DFT results

r²SCAN predicts that an O atom (bonded to 2 In and 2 Zn; 3.47 Å from the defect) at an O vacancy (charge +2; the missing O was bonded to 2 Ga and 1 Zn; nearest metals Ga at 1.9 Å, Zn at 1.9 Å, Ga at 2.0 Å, Zn at 3.2 Å and Zn at 3.3 Å) in InGaZnO$_{4}$ (amorphous, quench rate = 3 K/ps) (remark: such values missed their lab check; a learned potential made the glass) has a ¹⁷O quadrupole coupling C_Q (eQV_zz/h) of -2.39 MHz and an EFG asymmetry parameter η of 0.31.